Calculated properties

BeMgSi2P4 (#82) | HSE06 | ΔHf: -0.42 eV atom⁻¹
Ta8Si3C (#89) | r²SCAN+rVV10 | density of states N(E) averaged over approximately EF ± 0.4 eV: 0.490 states/eV per atom